{"compound": "gaseous NbH2", "system": "name: niobium dihydride", "method": "CCSD(T)//ωB97X-D3(BJ)", "remark": "not checked against measurements", "adiabatic ionization potential with rearrangement of the cation [eV]": 7.11, "vertical electron affinity (VEA) [eV]": 0.89, "adiabatic EA [eV]": 0.99, "vertical detachment energy of the anion [eV]": 1.03}
{"compound": "gaseous Ni(CO)3(NH3)", "system": "name: amminetricarbonylnickel", "method": "B2GP-PLYP-D3(BJ)//ωB97X-D3(BJ)", "remark": "not checked against measurements; the double hybrid and the other functionals disagree", "AIE [eV]": 9.06}
{"compound": "gaseous Ru(NMe2)2", "system": "name: bis(dimethylamido)ruthenium", "method": "B2GP-PLYP-D3(BJ)//ωB97X-D3(BJ)", "remark": "not checked against measurements; spin-contaminated", "AIE [eV]": 6.25, "vertical electron affinity (VEA) [eV]": 0.54}
{"compound": "gaseous GeCl4(NH3)", "system": "name: amminetetrachlorogermanium", "method": "PBE0-D3(BJ)//ωB97X-D3(BJ)", "remark": "not checked against measurements; DFT may falsely share the charge between the ion's pieces", "adiabatic IP (cation fragments into a weakly bound complex) [eV]": 9.33}
{"compound": "gaseous NF2Br", "system": "name: bromodifluoroamine", "method": "r²SCAN-D4//ωB97X-D3(BJ)", "remark": "not checked against measurements", "AIE [eV]": 10.67, "vertical electron affinity (VEA) [eV]": 0.61, "adiabatic electron affinity (anion is a weakly bound complex of fragments) [eV]": 2.59}
{"compound": "gaseous AlCl2(NHMe)", "system": "name: dichloro(methylamido)aluminium", "method": "PBE0-D3(BJ)//ωB97X-D3(BJ)", "remark": "not checked against measurements", "AIE [eV]": 8.85, "adiabatic EA [eV]": 0.73, "vertical detachment energy of the anion [eV]": 1.83}
{"compound": "gaseous IrO2Cl", "system": "name: chlorodioxoiridium", "method": "B2GP-PLYP-D3(BJ)//ωB97X-D3(BJ)", "remark": "not checked against measurements; spin-contaminated", "AIE [eV]": 10.83}
{"compound": "gaseous CHFI2", "system": "name: fluorodiiodomethane", "method": "CCSD(T)//ωB97X-D3(BJ)", "remark": "not checked against measurements", "adiabatic ionization potential with rearrangement of the cation [eV]": 9.31, "vertical electron affinity (VEA) [eV]": 0.36, "adiabatic EA [eV]": 1.21}